Simulation summary

Calculations on Eu$_5$Pd$_2$ (C2/c) with PET-OMat-S (machine-learned potential) yield a bulk modulus of 28 GPa.

With GGA-PBEsol, we obtain for Ba2TiRuO6 (Fm-3m) a bulk modulus of 185 GPa.

Calculations on NiAg2CuIr3 (Cm) with MACE-MPA-0 (machine-learned potential) yield a bulk modulus of 196 GPa.

Calculations on Mn$_2$Ni$_{12}$AlCd (I4/mmm) with MACE-MPA-0 (machine-learned potential) yield a bulk modulus of 170 GPa.

Calculations on ordered In$_{0.8}$Al$_{0.2}$N (Cm) with GGA-PBEsol yield a bulk modulus of 146 GPa.

Calculations on TaCo$_2$Al$_5$ (I4/mmm) with GGA-PBEsol yield a bulk modulus of 157 GPa.

With GGA-PBEsol, we obtain for ordered Mg$_{0.5}$Zn$_{0.5}$Se$_{0.75}$Te$_{0.25}$ (Cm) a bulk modulus of 51 GPa.

Calculations on ZnInAl$_{10}$ (C2/m) with MACE-MPA-0 (machine-learned potential) yield a bulk modulus of 76 GPa.